Simulation summary

When gaseous Mn(OAc)2 (name: bis(acetato)manganese) is calculated with r2SCAN-D4//ωB97X-D3(BJ) (remark: not checked against measurements; a ground state's spin is unsure), the EA_adiab is 0.40 eV and the anion VDE is 1.56 eV.
We ran r2SCAN+rVV10 on Sr-doped tetragonal (P42/nmc) Hf₀.₅Zr₀.₅O₂ with Sr on 3.12% of cation sites and compensating vacancies on 1.56% of O sites (coherent with the (001) plane of the polar phase at -2% biaxial strain, in its own most stable orientation, one SQS supercell (Zr₁₆Hf₁₅SrO₆₃)) and found that its CN_eff(O) is 3.3 and its average first-shell bond length of O is 2.136 Å.
We ran rev-vdW-DF2 on Ru(PF₃)₄ on Al-terminated RuAl(100) (remark: some starts fell apart, so it may be short-lived) and found that its shortest interfacial F–Al bond, adsorbate F to surface Al is 1.92 Å, its longest ruthenium-phosphorus bond length in the adsorbate is 2.21 Å and its longest fluorine-phosphorus bond length in the adsorbate is 1.87 Å.
We ran HSE06-D3(BJ)//r2SCAN+rVV10 on the etch step (*O)2SiF2 + CHF3(g) → (*O)SiF3 + *OCHF2 (CHF3 breaking the Si-O back bond; once the site has reacted with 1 HF) on α-cristobalite SiO2(101) with 4.9 single silanols per nm² (1.63 nm² cell) (remark: r2SCAN+rVV10 missed its lab check on barriers) and found that its forward barrier from the adsorbed state is 2.61 eV, its E(TS) − E(separated reactants) is 2.38 eV, its Ea (reverse) is 2.25 eV and its overall Ea (max. rise from any state to a later state) is 2.61 eV.